Relaxed structures from a DFT study of Cl on O's site in amorphous Ga-Zn oxide (Ga:Zn = 2:1)

They can include metastable forms and reference structures, such as a clean host or a free molecule. Learned potentials proposed many of the starting structures, and made any amorphous part.

A periodic cell (ClGa48O95Zn24, charge +1), relaxed in r2SCAN:
168
Lattice="12.9388 0 0 0 12.9388 0 0 0 12.9388" pbc="T T T"
O 0.84 5.938 0.032
O 3.817 5.416 0.247
O 1.232 8.789 0.153
Ga 5.434 4.507 0.308
O 4.3 8.343 0.319
Ga 9.179 0.874 0.543
Zn 3.784 12.707 0.504
O 8.87 4.901 0.605
O 6.962 9.465 0.894
Ga 5.179 9.849 0.906
Zn 10.43 3.74 0.98
O 11.711 10.113 1.059
O 6.124 6 1.174
O 5.286 2.979 1.263
Ga 9.936 6.271 1.304
Ga 0.938 7.383 1.296
Ga 6.298 1.462 1.397
Ga 4.381 6.876 1.418
O 1.879 12.384 1.364
O 10.386 1.946 1.491
Ga 10.509 11.542 1.569
O 5.062 0.179 1.789
O 0.382 2.597 1.794
O 9.656 7.941 1.828
O 8.904 12.568 1.93
O 2.523 7.109 2.177
O 12.056 12.541 2.177
Ga 11.932 1.446 2.325
Zn 8.167 9.081 2.332
O 12.406 7.479 2.363
Ga 11.171 8.896 2.401
O 10.728 5.021 2.454
O 2.967 4.151 2.744
O 4.756 9.859 2.67
O 9.724 10.306 2.745
Ga 0.77 11.857 2.751
Zn 6.591 5.577 3.008
O 7.213 1.434 3.067
Ga 1.255 3.555 3.103
O 1.164 10.057 3.142
Zn 4.504 3.166 3.162
O 4.73 6.569 3.314
Zn 3.032 10.122 3.27
Ga 2.695 5.835 3.516
Ga 7.917 12.677 3.472
O 8.277 6.156 3.717
Zn 4.813 12.846 3.712
O 0.878 5.221 3.768
Ga 9.551 4.862 3.91
O 6.019 4.062 3.986
Zn 12.292 6.358 4.018
O 7.289 8.96 4.022
O 11.898 1.743 4.132
O 6.465 11.747 4.123
O 11.531 9.347 4.223
Ga 5.817 10.015 4.221
O 3.544 11.582 4.444
O 0.958 12.555 4.449
O 4.829 1.701 4.49
Ga 6.792 2.537 4.538
O 8.899 3.25 4.488
Zn 9.94 10.325 4.642
O 1.558 2.707 4.733
Ga 0.344 9.324 4.681
O 9.171 0.028 4.789
Zn 10.098 1.748 4.76
Ga 0.488 1.225 5.113
O 10.802 5.644 5.083
Ga 4.748 7.145 5.069
Zn 7.784 7.467 5.08
O 0.534 7.574 5.202
O 3.111 6.233 5.336
O 4.658 8.98 5.344
Ga 2.332 11.669 5.819
Zn 3.836 1.626 6.114
O 6.211 6.687 6.05
O 1.076 10.282 6.059
O 9.001 10.661 6.175
O 7.113 2.218 6.33
Ga 1.313 3.552 6.427
Ga 1.644 6.712 6.355
Ga 9.862 6.17 6.528
O 9.168 7.861 6.487
O 2.201 0.458 6.617
Zn 8.758 3.244 6.626
Ga 9.164 12.494 6.582
O 0.076 2.122 6.739
O 9.977 1.822 6.794
O 8.379 5.059 6.822
O 3.057 3.238 6.952
O 0.655 5.222 7.067
O 10.914 12.454 7.197
Zn 4.104 9.124 7.261
O 3.451 10.925 7.256
Ga 6.737 5.672 7.48
Ga 9.133 9.409 7.503
O 4.893 0.789 7.611
Ga 11.535 1.288 7.622
O 2.364 7.834 7.664
Zn 0.994 9.253 7.679
O 7.7 12.627 7.745
Ga 6.664 1.261 7.822
O 10.62 5.638 8.115
O 12.612 7.792 8.209
Ga 1.527 0.808 8.344
O 5.691 4.413 8.288
Ga 3.932 3.858 8.448
Ga 12.391 6.008 8.411
Ga 4.105 12.238 8.353
O 7.62 9.692 8.517
O 10.578 9.974 8.511
O 4.779 7.845 8.577
O 12.775 0.245 8.652
Ga 11.713 11.574 8.66
O 2.799 5.214 8.937
O 7.553 6.625 8.876
O 0.176 10.332 9.062
Ga 7.245 11.393 9.097
Ga 3.257 7.002 9.179
O 1.738 2.349 9.348
Cl 11.588 2.96 9.265
Zn 6.534 8.222 9.294
O 7.192 1.997 9.434
Ga 9.264 6.151 9.365
Ga 11.699 8.826 9.438
O 5.394 11.472 9.448
O 2.631 12.659 9.4
Zn 1.252 4.184 9.724
O 10.246 7.583 9.922
O 4.301 2.908 10.047
Zn 6.212 3.515 10.057
O 12.861 5.54 10.146
Zn 1.696 11.064 10.115
O 10.92 12.142 10.239
O 3.137 9.815 10.513
O 9.057 4.819 10.608
O 7.902 12.049 10.649
Ga 2.852 2.146 10.847
Zn 7.87 1.011 10.932
O 2.715 6.933 10.943
Ga 4.812 10.449 10.902
Zn 10.224 3.397 11.045
O 6.178 9.192 10.964
Zn 9.533 11.225 11.219
O 11.82 9.002 11.281
Ga 11.258 0.455 11.496
O 9.772 1.626 11.592
O 1.885 3.701 11.656
O 6.43 4.49 11.696
Ga 10.143 8.073 11.712
O 0.66 11.381 11.785
Ga 12.269 5.684 11.914
O 8.259 7.221 11.925
Ga 7.973 5.42 12.035
Zn 2.823 8.594 11.988
O 9.175 9.595 12.042
O 2.737 0.854 12.133
Ga 2.423 5.481 12.06
Ga 7.478 8.874 12.199
O 12.772 1.147 12.256
O 11.664 3.977 12.356
Ga 12.819 9.889 12.539
O 4.655 11.131 12.624
O 10.979 6.722 12.687
Ga 1.174 12.891 12.67
Zn 0.386 2.976 12.778
O 10.308 12.371 12.811
O 7.484 1.322 12.932

A periodic cell (ClGa48O95Zn24, charge +1), relaxed in HSE06:
168
Lattice="12.9388 0 0 0 12.9388 0 0 0 12.9388" pbc="T T T"
O 7.489 1.297 0.016
O 0.843 5.93 0.015
O 1.222 8.768 0.139
O 3.822 5.404 0.231
Ga 5.44 4.504 0.302
O 4.298 8.337 0.328
Zn 3.787 12.703 0.503
Ga 9.175 0.865 0.578
O 8.877 4.903 0.58
O 6.965 9.442 0.882
Ga 5.187 9.835 0.905
Zn 10.429 3.739 0.981
O 11.715 10.114 1.051
O 6.11 5.991 1.178
O 5.301 2.984 1.262
Ga 9.939 6.269 1.279
Ga 0.941 7.366 1.283
Ga 6.297 1.464 1.407
Ga 4.378 6.862 1.409
O 1.882 12.396 1.366
O 10.399 1.945 1.481
Ga 10.525 11.545 1.59
O 5.053 0.196 1.792
O 0.377 2.602 1.802
O 9.668 7.932 1.818
O 8.934 12.58 1.984
O 2.524 7.089 2.158
O 12.07 12.543 2.183
Ga 11.934 1.444 2.329
O 12.412 7.473 2.344
Zn 8.178 9.07 2.317
O 10.704 5.026 2.445
Ga 11.181 8.888 2.378
O 4.772 9.872 2.667
O 9.738 10.294 2.738
O 2.969 4.146 2.756
Ga 0.788 11.872 2.761
Zn 6.58 5.572 3.011
O 7.204 1.436 3.077
Ga 1.255 3.564 3.099
O 1.178 10.075 3.148
Zn 4.508 3.157 3.164
O 4.721 6.576 3.31
Zn 3.051 10.13 3.286
Ga 2.696 5.834 3.51
Ga 7.917 12.695 3.5
O 0.88 5.232 3.744
O 8.263 6.159 3.72
Zn 4.822 12.848 3.717
Ga 9.539 4.875 3.905
O 6.013 4.059 3.991
Zn 12.298 6.368 4.018
O 7.318 8.97 4.023
O 11.889 1.731 4.13
O 6.473 11.743 4.128
O 11.544 9.317 4.204
Ga 5.839 10.008 4.21
O 3.531 11.598 4.443
O 4.834 1.7 4.5
Ga 6.799 2.546 4.546
O 8.882 3.266 4.479
O 0.955 12.574 4.455
Zn 9.934 10.24 4.635
O 1.537 2.727 4.733
Ga 0.352 9.328 4.67
O 9.126 0.074 4.845
Zn 10.101 1.776 4.799
Ga 0.48 1.243 5.106
O 10.791 5.659 5.069
Ga 4.742 7.145 5.062
Zn 7.774 7.465 5.088
O 0.542 7.584 5.204
O 3.104 6.247 5.325
O 4.675 8.979 5.331
Ga 2.332 11.676 5.822
O 1.074 10.289 6.048
Zn 3.846 1.626 6.128
O 6.196 6.692 6.053
O 9.012 10.621 6.167
O 7.114 2.224 6.342
Ga 1.319 3.549 6.434
Ga 1.643 6.713 6.352
Ga 9.868 6.172 6.524
O 9.174 7.859 6.492
O 2.224 0.452 6.625
Zn 8.74 3.273 6.624
Ga 9.117 12.428 6.583
O 10.072 1.976 6.783
O 0.107 2.111 6.75
O 8.373 5.09 6.825
O 3.063 3.249 6.951
O 0.659 5.224 7.064
Zn 4.104 9.125 7.247
O 3.459 10.926 7.249
O 10.815 12.507 7.282
Ga 6.732 5.687 7.483
Ga 9.129 9.394 7.52
O 4.897 0.784 7.624
Ga 11.534 1.314 7.63
O 2.353 7.834 7.661
Zn 0.975 9.255 7.665
O 7.669 12.61 7.738
Ga 6.661 1.259 7.826
O 10.624 5.64 8.108
O 12.604 7.792 8.21
Ga 1.524 0.801 8.335
O 5.686 4.43 8.29
Ga 3.932 3.869 8.445
Ga 12.391 6.011 8.409
Ga 4.098 12.236 8.353
O 7.613 9.696 8.513
O 10.573 9.977 8.511
O 12.771 0.23 8.604
O 4.766 7.847 8.573
Ga 11.69 11.588 8.68
O 2.795 5.216 8.931
O 7.553 6.632 8.876
O 0.161 10.336 9.052
Ga 7.226 11.389 9.102
Ga 3.249 7.002 9.172
O 1.744 2.335 9.343
Cl 11.647 2.943 9.305
Zn 6.519 8.224 9.293
O 7.179 1.984 9.442
Ga 9.264 6.153 9.353
Ga 11.701 8.836 9.432
O 2.62 12.646 9.388
O 5.383 11.471 9.456
Zn 1.256 4.176 9.72
O 10.245 7.585 9.906
O 4.29 2.919 10.041
Zn 6.199 3.512 10.05
O 12.861 5.54 10.138
Zn 1.689 11.056 10.115
O 10.954 12.124 10.289
O 3.139 9.819 10.528
O 9.06 4.816 10.586
O 7.911 12.049 10.633
Ga 2.85 2.144 10.84
Zn 7.874 1.006 10.943
O 2.723 6.92 10.937
Ga 4.81 10.45 10.91
Zn 10.229 3.394 11.032
O 6.176 9.194 10.966
Zn 9.527 11.23 11.238
O 11.818 8.999 11.274
Ga 11.245 0.457 11.53
O 9.77 1.626 11.596
O 1.883 3.697 11.649
O 6.439 4.482 11.696
Ga 10.144 8.067 11.692
O 0.68 11.366 11.8
Ga 12.273 5.678 11.904
O 8.258 7.211 11.911
Ga 7.981 5.412 12.013
Zn 2.825 8.581 11.988
O 9.169 9.578 12.021
O 2.737 0.849 12.12
Ga 2.426 5.473 12.053
Ga 7.479 8.86 12.189
O 12.771 1.132 12.272
O 11.664 3.979 12.354
Ga 12.819 9.88 12.534
O 4.667 11.123 12.633
O 10.979 6.717 12.664
Ga 1.181 12.885 12.669
Zn 0.379 2.969 12.779
O 10.288 12.373 12.837

A periodic cell (ClGa48O95Zn24, charge -1), relaxed in r2SCAN:
168
Lattice="12.9388 0 0 0 12.9388 0 0 0 12.9388" pbc="T T T"
O 0.814 5.927 0.131
O 10.8 6.899 0.079
O 1.175 8.757 0.073
Ga 5.284 4.421 0.25
O 3.746 5.447 0.162
O 4.285 8.362 0.254
Zn 3.745 12.79 0.418
Ga 9.184 0.911 0.515
O 8.769 4.931 0.794
Ga 5.1 9.892 0.903
O 6.127 5.906 1.029
O 6.886 9.526 0.954
Zn 10.396 3.833 1.072
O 11.732 10.127 1.091
O 5.223 2.925 1.256
Ga 4.41 6.879 1.334
Ga 0.963 7.419 1.324
O 1.865 12.436 1.325
Ga 6.28 1.432 1.385
O 10.378 2.002 1.468
Ga 10.534 11.575 1.543
Ga 9.726 6.335 1.576
O 5.04 0.139 1.735
O 0.398 2.594 1.667
O 8.939 12.61 1.91
O 12.086 12.562 2.132
Ga 11.95 1.467 2.219
O 2.585 7.171 2.163
O 9.615 8.001 2.175
O 12.47 7.534 2.432
Ga 11.207 8.917 2.441
Zn 8.165 9.263 2.353
O 10.731 5.069 2.568
O 3.052 4.168 2.7
O 4.748 9.846 2.674
Ga 0.786 11.828 2.708
O 9.751 10.414 2.792
Ga 1.327 3.519 2.941
Zn 6.622 5.533 2.897
O 7.244 1.421 3.023
O 1.19 10.023 3.099
Zn 4.538 3.14 3.205
O 4.901 6.629 3.184
Zn 3.043 10.066 3.325
Ga 2.663 5.84 3.44
O 0.875 5.186 3.537
Ga 7.958 12.674 3.455
O 8.305 6.107 3.642
Zn 4.827 12.796 3.651
O 11.907 1.748 4.034
O 6.08 4.044 3.954
Ga 9.573 4.848 4.043
Zn 12.302 6.273 4.029
O 7.316 8.947 4.054
O 6.498 11.72 4.062
O 11.588 9.39 4.246
Ga 5.838 9.99 4.213
O 4.934 1.644 4.437
O 3.554 11.569 4.434
O 0.919 12.448 4.446
O 1.664 2.523 4.485
Ga 6.907 2.54 4.511
O 8.901 3.205 4.472
Ga 0.405 9.254 4.656
Zn 9.982 10.281 4.678
O 9.146 0.045 4.836
Zn 10.148 1.729 4.767
Ga 0.47 1.163 4.975
Ga 4.834 7.136 4.956
Zn 7.883 7.42 5.055
O 0.592 7.498 5.141
O 10.822 5.64 5.192
O 3.195 6.26 5.185
O 4.651 8.958 5.295
Ga 2.371 11.589 5.844
O 6.256 6.669 6.002
Zn 3.999 1.449 6.068
O 1.157 10.164 6.06
Ga 1.582 3.383 6.156
O 8.988 10.574 6.181
O 7.21 2.17 6.319
Ga 1.707 6.582 6.28
O 9.207 7.81 6.526
O 2.361 0.374 6.592
O 0.247 2.007 6.64
O 0.941 4.971 6.635
Ga 9.147 12.373 6.583
O 10.222 2.029 6.724
Zn 8.817 3.248 6.659
Ga 9.996 6.154 6.728
O 3.287 3.111 6.8
O 8.436 5.07 6.751
Zn 4.058 9.066 7.214
O 3.542 10.893 7.239
O 10.871 12.472 7.216
Ga 6.79 5.639 7.432
O 4.994 0.73 7.616
Ga 11.635 1.266 7.57
O 2.323 7.761 7.602
Ga 9.149 9.346 7.556
Zn 0.821 9.083 7.671
Ga 6.738 1.249 7.829
O 7.74 12.594 7.773
Ga 1.584 0.826 8.245
O 5.812 4.298 8.21
O 12.429 7.708 8.197
Ga 4.04 3.765 8.349
O 10.549 5.658 8.393
Ga 4.129 12.22 8.352
O 12.854 0.169 8.532
O 7.59 9.676 8.491
O 10.613 9.949 8.493
O 4.753 7.863 8.57
Ga 11.737 11.522 8.653
O 2.971 5.181 8.752
Zn 1.145 4.34 8.937
Ga 12.408 5.946 8.941
O 7.477 6.58 8.888
O 0.202 10.299 9.048
Ga 3.247 6.957 9.101
Ga 7.26 11.36 9.132
O 1.759 2.438 9.155
Zn 6.513 8.211 9.289
O 7.245 1.979 9.443
O 2.644 12.67 9.36
Cl 11.54 2.626 9.516
Ga 9.176 6.23 9.542
Ga 11.565 8.663 9.53
O 5.413 11.496 9.485
O 4.314 2.878 9.998
Zn 6.235 3.498 10.047
O 9.805 7.888 9.984
Zn 1.681 11.075 10.055
O 10.921 12.173 10.197
O 3.121 9.817 10.489
O 12.101 6.66 10.612
O 7.969 11.997 10.664
Ga 2.749 2.277 10.752
O 8.961 4.929 10.819
O 2.623 6.895 10.848
Zn 7.866 0.957 10.939
Ga 4.782 10.451 10.894
O 6.168 9.216 10.957
Zn 10.122 3.491 11.116
Zn 9.634 11.163 11.246
O 11.574 9.26 11.306
Ga 11.21 0.542 11.406
O 9.703 1.675 11.636
O 1.825 3.711 11.623
O 6.379 4.419 11.71
Ga 10.046 8.127 11.833
O 0.684 11.391 11.776
Zn 2.777 8.553 11.911
O 2.682 0.923 12.044
Ga 2.301 5.465 11.982
O 8.14 7.263 12.107
O 12.719 1.18 12.231
Ga 12.098 5.881 12.204
Ga 7.801 5.474 12.259
Ga 7.411 8.944 12.256
O 9.104 9.665 12.26
O 11.577 4.098 12.411
Ga 12.783 9.92 12.51
Ga 1.143 0.004 12.622
Zn 0.301 3.042 12.646
O 4.603 11.16 12.603
O 10.341 12.412 12.784
O 7.451 1.282 12.925

A periodic cell (ClGa48O95Zn24, charge -1), relaxed in HSE06:
168
Lattice="12.9388 0 0 0 12.9388 0 0 0 12.9388" pbc="T T T"
O 7.46 1.269 0
O 3.739 5.44 0.133
O 0.793 5.947 0.08
O 10.821 6.927 0.139
O 1.199 8.761 0.1
Ga 5.292 4.444 0.248
O 4.291 8.352 0.258
Zn 3.755 12.76 0.404
Ga 9.179 0.887 0.541
O 8.76 4.943 0.751
O 6.935 9.479 0.91
Ga 5.154 9.857 0.882
Zn 10.325 3.783 1.129
O 6.078 5.921 1.065
O 11.721 10.102 1.068
O 5.247 2.946 1.25
Ga 4.386 6.865 1.329
Ga 0.961 7.406 1.314
O 1.873 12.412 1.313
Ga 6.279 1.445 1.383
O 10.371 1.954 1.511
Ga 9.71 6.331 1.568
Ga 10.544 11.56 1.555
O 5.027 0.172 1.728
O 0.406 2.572 1.704
O 8.936 12.585 1.932
O 2.575 7.132 2.141
O 12.1 12.538 2.135
Ga 11.96 1.441 2.24
O 9.62 7.968 2.241
O 12.491 7.527 2.442
Ga 11.213 8.895 2.428
Zn 8.175 9.242 2.352
O 10.678 5.054 2.564
O 4.782 9.861 2.65
O 3.051 4.158 2.704
Ga 0.805 11.821 2.709
O 9.765 10.393 2.783
Zn 6.574 5.527 2.919
O 7.234 1.429 3.021
Ga 1.331 3.522 2.957
O 1.216 10.023 3.111
Zn 4.539 3.12 3.195
O 4.836 6.614 3.211
Zn 3.075 10.071 3.308
Ga 2.697 5.832 3.445
Ga 7.959 12.698 3.469
O 0.895 5.186 3.565
O 8.257 6.101 3.648
Zn 4.84 12.796 3.643
O 6.057 4.033 3.974
Ga 9.537 4.865 4.045
Zn 12.318 6.279 4.045
O 7.312 8.958 4.048
O 11.923 1.704 4.051
O 6.51 11.726 4.065
O 11.613 9.394 4.224
Ga 5.842 10 4.205
O 4.936 1.634 4.444
O 3.573 11.559 4.432
O 0.95 12.458 4.434
O 1.675 2.536 4.498
Ga 6.907 2.542 4.516
O 8.878 3.214 4.459
Ga 0.419 9.256 4.657
Zn 9.991 10.231 4.669
Zn 10.164 1.774 4.792
O 9.114 0.111 4.864
Ga 0.502 1.164 4.983
Ga 4.815 7.141 4.976
Zn 7.849 7.423 5.051
O 10.802 5.667 5.157
O 3.175 6.275 5.2
O 0.566 7.511 5.196
O 4.66 8.965 5.288
Ga 2.389 11.587 5.837
O 6.231 6.691 6.029
Zn 4.005 1.458 6.079
O 1.162 10.174 6.057
Ga 1.602 3.391 6.165
O 8.99 10.585 6.153
O 7.208 2.171 6.331
Ga 1.701 6.586 6.3
O 9.21 7.844 6.489
O 2.366 0.37 6.584
O 0.291 2.015 6.646
Ga 9.102 12.366 6.57
O 10.342 2.25 6.693
Zn 8.79 3.27 6.652
O 0.968 4.968 6.681
O 8.414 5.1 6.695
Ga 9.967 6.176 6.681
O 3.304 3.125 6.807
Zn 4.083 9.073 7.216
O 3.551 10.897 7.238
O 10.778 12.602 7.267
Ga 6.804 5.662 7.447
Ga 9.115 9.358 7.538
O 4.984 0.73 7.632
Ga 11.634 1.357 7.565
O 2.335 7.771 7.606
Zn 0.847 9.103 7.681
Ga 6.721 1.25 7.836
O 7.703 12.589 7.762
Ga 1.577 0.845 8.225
O 5.817 4.327 8.222
O 10.557 5.683 8.31
Ga 4.049 3.782 8.354
O 12.503 7.728 8.355
O 10.596 10.039 8.404
Ga 4.114 12.221 8.358
O 12.835 0.209 8.486
O 7.566 9.695 8.464
O 4.755 7.882 8.597
Ga 11.708 11.613 8.633
O 2.992 5.199 8.762
Zn 1.158 4.385 8.925
O 7.538 6.593 8.878
Ga 12.355 5.948 9.013
O 0.157 10.352 9.014
O 1.768 2.446 9.147
Ga 3.248 6.972 9.107
Ga 7.234 11.366 9.124
Zn 6.538 8.196 9.289
O 2.614 12.662 9.335
O 7.227 1.971 9.448
Ga 9.267 6.253 9.542
Ga 11.548 8.825 9.452
O 5.397 11.495 9.491
Cl 11.601 2.624 9.564
O 9.798 7.984 9.88
O 4.306 2.891 10
Zn 6.233 3.506 10.043
Zn 1.666 11.07 10.052
O 10.948 12.151 10.242
O 3.124 9.829 10.508
O 7.961 12.01 10.642
Ga 2.744 2.278 10.747
O 8.939 4.874 10.728
O 11.604 6.299 10.652
O 2.591 6.896 10.842
Zn 7.876 0.972 10.948
Ga 4.799 10.433 10.897
O 6.203 9.216 10.957
Zn 10.168 3.508 11.125
O 11.708 9.099 11.279
Zn 9.592 11.187 11.265
Ga 11.202 0.537 11.439
O 1.822 3.689 11.648
O 9.711 1.674 11.653
O 6.379 4.433 11.71
Ga 10.128 8.057 11.747
O 0.684 11.367 11.778
Zn 2.784 8.547 11.918
O 2.682 0.901 12.021
Ga 2.292 5.45 11.964
O 8.191 7.225 12.021
Ga 7.849 5.441 12.172
Ga 7.482 8.909 12.216
O 9.181 9.605 12.193
O 12.72 1.144 12.261
Ga 12.04 5.799 12.285
O 11.555 4.021 12.518
Ga 12.799 9.894 12.514
O 4.646 11.14 12.606
Ga 1.155 12.918 12.615
Zn 0.307 3.003 12.681
O 10.32 12.399 12.803
